r2SCAN molecular dynamics run on pristine (-111) facet of m-HfO2, one impact of a neutral 50 eV Kr atom, incident along the normal, aimed at a point 0.1 Å from the highest Hf atom, on a line that passes 1.69 Å from O at the top and 0.10 Å from Hf 0.9 Å below the top, slab at 0 K, depths below the host's highest atom, negative above it (remark: one trajectory, not a mean) finished: gain in potential energy (at 40.2 fs) = 11.19 eV, gain in potential energy (at 55.8 fs) = 10.29 eV, gain in potential energy (at 70.2 fs) = 18.10 eV, gain in potential energy (at 83.5 fs) = 21.36 eV, gain in potential energy (at 125.4 fs) = 27.05 eV, gain in potential energy (at 459.2 fs) = 16.14 eV
r2SCAN molecular dynamics run on Cl-passivated 2×1 Si(100) surface with each dimer atom capped by a single Cl, one impact of a neutral 50 eV Xe atom, incident along the normal, aimed at a point 0.1 Å from the highest Si atom, on a line that passes 0.75 Å from Cl 1.9 Å above the top and 0.10 Å from Si at the top, slab at 0 K, depths below the host's highest atom, negative above it (remark: one trajectory, not a mean) finished: gain in potential energy (at 55.3 fs) = 4.74 eV, gain in potential energy (at 182.7 fs) = 33.94 eV, gain in potential energy (at 365.7 fs) = 23.22 eV, gain in potential energy (at 560.7 fs) = 19.43 eV, gain in potential energy (at 812.7 fs) = 14.70 eV
r2SCAN molecular dynamics run on α-quartz SiO2(0001) with 9.7 geminal silanols per nm², after 9.7 exchanges per nm² of OH for F, one impact of a neutral 25 eV Ar atom, incident along the normal, on a line that passes 1.19 Å from F 1.3 Å above the top and 1.39 Å from Si at the top, slab at 0 K, depths below the host's highest atom, negative above it (remark: one trajectory, not a mean) finished: gain in potential energy (at 1.2 fs) = -0.01 eV, gain in potential energy (at 7.1 fs) = 0.10 eV, gain in potential energy (at 13.1 fs) = 1.15 eV, gain in potential energy (at 19.3 fs) = 4.68 eV, gain in potential energy (at 20.7 fs) = 5.09 eV, gain in potential energy (at 26.5 fs) = 3.31 eV
r2SCAN molecular dynamics run on Cl-passivated 2×1 Ge(100) surface with each dimer atom capped by a single Cl, recoil ejection of GeCl from the surface, kick 50° from the outward normal at a random open azimuth to the group GeCl as a whole, which has 3 Ge-Ge bonds to the surface and whose Ge lies 2.03 Å below the highest atom, 1.28 nm² cell at 0 K, one trajectory after a recoil of 10.4 eV finished: gain in potential energy (at 19.91 fs) = 1.70 eV, gain in potential energy (at 40.08 fs) = 3.50 eV, gain in potential energy (at 61.48 fs) = 3.88 eV, gain in potential energy (at 84.84 fs) = 3.78 eV, gain in potential energy (at 106.15 fs) = 3.73 eV, gain in potential energy (at 126.77 fs) = 3.86 eV
r2SCAN molecular dynamics run on initially clean TiN(100) with 5.6 H atoms added per nm², recoil ejection of TiH from the surface, kick along the outward normal to the group TiH as a whole with ligands that it shared with its neighbours, which has 4 Ti-N and 3 H-Ti bonds to the surface and whose Ti lies 2.37 Å below the highest atom, 0.71 nm² cell at 0 K, one trajectory after a recoil of 9.044 eV finished: gain in potential energy (at 8.8 fs) = 1.20 eV, gain in potential energy (at 19.3 fs) = 2.35 eV, gain in potential energy (at 29.8 fs) = 3.70 eV, gain in potential energy (at 41.78 fs) = 5.27 eV, gain in potential energy (at 57.89 fs) = 6.29 eV, gain in potential energy (at 77.25 fs) = 7.01 eV
r2SCAN molecular dynamics run on AlN(0001) with 75% of a monolayer of F, counted per top Al atom, recoil ejection of AlF from the surface, kick along the outward normal to the group AlF as a whole, which has 3 Al-N bonds to the surface and whose Al lies 1.67 Å below the highest atom, 1.00 nm² cell at 0 K, one trajectory after a recoil of 13.59 eV finished: gain in potential energy (at 99.92 fs) = 10.54 eV, gain in potential energy (at 122.37 fs) = 10.19 eV
r2SCAN molecular dynamics run on HCl-modified β-Si3N4(0001) (6.0 NH2 and 6.0 NH per nm², plus 0.7 added HCl per nm²), recoil ejection of Si(NH3) from the surface, kick along the outward normal to the group Si(NH3) as a whole, which has 3 Si-N bonds to the surface and whose Si lies 2.70 Å below the highest atom, 1.50 nm² cell at 0 K, one trajectory after a recoil of 33.18 eV finished: gain in potential energy (at 38.03 fs) = 15.71 eV, gain in potential energy (at 45.33 fs) = 17.72 eV, gain in potential energy (at 69.95 fs) = 17.71 eV, gain in potential energy (at 84.3 fs) = 17.89 eV, gain in potential energy (at 97.09 fs) = 17.29 eV
r2SCAN molecular dynamics run on clean Cu(111) surface, one impact of a neutral 25 eV Ar atom, incident along the normal, on a line that passes 0.71 Å from Cu at the top and 1.90 Å from Cu at the top, slab at 0 K, depths below the host's highest atom, negative above it (remark: one trajectory, not a mean) finished: gain in potential energy (at 541.6 fs) = 4.22 eV
r2SCAN molecular dynamics run on Si0.5Ge0.5(100), with OH on each dimer's Si and H on its Ge, on alternate sides of the row, recoil ejection of Si(OH) from the surface, kick along the outward normal to the group Si(OH) as a whole, which has 2 Si-Si and 1 Si-Ge bonds to the surface and whose Si lies 2.18 Å below the highest atom, 1.22 nm² cell at 0 K, one trajectory after a recoil of 8.413 eV finished: gain in potential energy (at 103.29 fs) = 6.32 eV, gain in potential energy (at 130.29 fs) = 6.42 eV